Calculated properties

DFT (r2SCAN) gives NiAl (CsCl prototype) with Al replaced by Ni at the asymmetric Σ27 (1 -4 1)//(-11 -4 5) 35.4° grain boundary (7.66 antisite defects per nm², lowest-energy structure found) (remark: not checked against measurements; may depend on the cell's size) a segregation energy from a substitutional site in bulk NiAl (negative if bound) (mean per antisite atom) of -0.39 eV.